Calculated properties

* interstitial C close to the interfaces between SiO$_2$ and both polar basal faces of 4H-SiC (model 3), a-SiO$_2$ on 4H-SiC(0001), Si face, interface 1, 1.3 Å into the SiO$_2$, neighbours 1 O, 1 Si at q = +2, 1 O, 2 Si at q = -2: HSE06 (remark: one site in one model; this method missed its lab check) isotropic O-17 hyperfine coupling constant of the atom with the largest spin density, charge state +1 -28.9 MHz
* interstitial oxygen close to the interface of o-HfO$_2$(100) with amorphous SiO$_2$, within amorphous SiO$_2$, 1.2 Å off interface 1, attached to 2 O in charge state q = +2, to 1 Hf and 1 Si in charge state q = -2: HSE06 (remark: one site in one model; this method missed its lab check) isotropic O-17 hyperfine coupling constant of the atom with the largest spin density, charge state -1 -41.9 MHz